Computed values

* Ca5P8 (C2/m), -1% biaxial strain in the (001) plane: r2SCAN meta-GGA calculated lowest direct band-gap energy E_dir 1.405 eV
* rhombohedral Be2Cd3Se4Te (R3m), +3% [0001] uniaxial strain: HSE06 hybrid DFT lattice constant a 4.060 Å, unit cell dimension c 53.47 Å, calculated density 5.212 g/cm³, mean NN distance 2.494 Å, minimum distance from Be to its nearest neighbors 2.237 Å, longest Be–X distance (X = first-shell neighbor) 2.444 Å
* tetragonal SnAlFe (I4mm), biaxial ε_∥ = +2.25%, (001) plane: vdW-DF-cx density of states within about 0.2 eV of the Fermi energy 0.201 states/eV per atom, Fermi velocity averaged over the Fermi surface 5.744 10⁵ m/s, spin polarisation near the Fermi level 91.97 %, largest single-site spin moment (m_max) 1.185 μ_B
* orthorhombic Cu4Ru5Nb3 (Pmmm): HSE06 hybrid DFT V/N 13.8 Å³/atom
* trigonal Rh2YMgGe2 (P-3m1): MACE-MPA-0 (machine-learned potential) V/N 17.9 Å³/atom
* trigonal Sn2CuNi8Ag (P3m1): r2SCAN+rVV10 formation energy from the elements 0.07 eV/atom
* trigonal PbBa2S3 (P-3m1), P3m1 site ordering, fraction of unlike pairs = 33%: r2SCAN meta-GGA V/N 30.9 Å³/atom
* Hf3Sn3S2Se10 (Cm): DFT-LDA density of states within about 0.4 eV of the Fermi energy 0.317 states/eV per atom
* monoclinic Ni2VSi (P21/m): DFT (PBEsol) density of states within about 0.2 eV of the Fermi energy 0.700 states/eV per atom
* orthorhombic ZrCdCu2Te4 (Aem2): DFT-LDA V/N 28.9 Å³/atom
* trigonal Ni2RhFe7 (P3m1): PBEsol+SOC (remark: doubtful) density of states within about 0.2 eV of the Fermi energy 1.253 states/eV per atom, largest single-site spin moment (m_max) 2.419 μ_B, maximum absolute local orbital moment 0.065 μ_B
* tetragonal FeYB (P4/nmm), biaxial ε_∥ = +2%, (001) plane: PBEsol+SOC (remark: doubtful) net spin moment 0.04 μB/atom
* Pb2Hg2ZnTe5 (I-4m2), on the lattice of Cd2Hg2ZnTe5: DFT (PBEsol) harmonic average of the effective mass of holes over crystal directions 1.091 m_e
* Ni2CuSn (Fm-3m), -1% biaxial strain in the (111) plane: r2SCAN meta-GGA density of states within about 0.2 eV of the Fermi energy 0.510 states/eV per atom, Fermi velocity averaged over the Fermi surface 6.539 10⁵ m/s, strain energy per atom 2.646 meV atom⁻¹, mean in-plane normal stress in the tension-positive convention -3.354 GPa
* Cs2CuTe2 (C2/m): vdW-DF density of states within about 0.2 eV of the Fermi energy 0.443 states/eV per atom
* Sb2InSn (P4/mmm), -3% biaxial strain in the (001) plane: HSE06 hybrid DFT (remark: doubtful: the k-mesh, or the interpolation on it, may be too coarse) density of states within about 0.2 eV of the Fermi energy 0.444 states/eV per atom, Fermi velocity averaged over the Fermi surface 9.300 10⁵ m/s
* FeCo2Ni9 (P4/mmm), at 4 GPa: DFT (PBEsol) elastic stiffness c13 205.2 GPa, elastic stiffness c33 346.9 GPa, elastic stiffness c44 166.3 GPa, largest single-site spin moment (m_max) 2.769 μ_B, Poisson's ratio (Hill) 0.297, v_L (polycrystal) 6.596 km s⁻¹
* tetragonal Au2Ag5 (I4/mmm): MACE-MPA-0 (machine-learned potential) elastic stiffness c44 38.07 GPa, Poisson's ratio (Hill) 0.374, v_L (polycrystal) 3.214 km s⁻¹, polycrystalline transverse sound velocity 1.441 km s⁻¹, Debye temperature (elastic) 184.6 K
* RuCo4Al5 (Cmmm), -0.8% biaxial strain in the (001) plane: r2SCAN meta-GGA density of states within about 0.2 eV of the Fermi energy 0.255 states/eV per atom, strain energy per atom 2.069 meV atom⁻¹, mean in-plane normal stress in the tension-positive convention -3.324 GPa
* monoclinic PbAg4 (C2/m): r2SCAN+SOC calculated band gap E_g 0.00 eV
* orthorhombic La3MgS (Pmmm): HISS bulk modulus 34 GPa
* hexagonal Ni3YB2 (P6/mmm), in the YRh3B2 lattice: HSE06 hybrid DFT net spin moment 0.03 μB/atom
* tetragonal NbTiO4 (I-4m2): r2SCAN meta-GGA calculated density 4.570 g/cm³, mean NN distance 1.997 Å, lattice constant a 3.905 Å, unit cell dimension c 9.757 Å, mean Ti-site bond distance (CN = 6) 2.010 Å
* tetragonal PbK2Br6 (I4/m): PET-OMat-S+D3(BJ) (machine-learned potential) (remark: without LO-TO splitting) top zone-centre optical mode 167 cm-1
* YCuO3 (R-3c): WC density of states within about 0.2 eV of the Fermi energy 0.244 states/eV per atom
* orthorhombic Zn5Mg2O7 (Imm2): DFT (PBEsol) lattice constant a 3.237 Å, cell parameter along the b axis 22.58 Å, unit cell dimension c 4.538 Å, calculated density 4.882 g/cm³, mean NN distance 1.970 Å
* triclinic SnZnCu2SSe3 (P1), -1% [001] uniaxial strain: DFT (PBEsol) V/N 21.8 Å³/atom
* tetragonal AlPdMg2 (P4/mmm): SevenNet-0 (machine-learned potential) formation energy from the elements -0.42 eV/atom
* monoclinic In2CuPd6 (C2/m): PET-OMat-S (machine-learned potential) V/N 16.1 Å³/atom
* orthorhombic Ag2BeGeSe4 (Aem2): PBEsol+D3(BJ) (remark: doubtful: it includes the strain energy of another functional's geometry) formation energy from the elements -0.16 eV/atom
* CaF2 (Pnma): DFT (PBEsol) Debye temperature (elastic) 439.5 K; vs experiment: CaF2 (phase not stated): Debye temperature = 474 K (17 to 328 K, calorimetric, mean value fitted over the temperature range, heat capacity Debye fit)
* CdCu7S5Se3 (P3m1): SevenNet-0 (machine-learned potential) G_H 13.87 GPa, polycrystalline Young's modulus (Hill) 39.11 GPa, elastic stiffness c11 90.57 GPa, elastic stiffness c12 64.31 GPa, elastic stiffness c13 58.78 GPa, elastic stiffness c33 103.9 GPa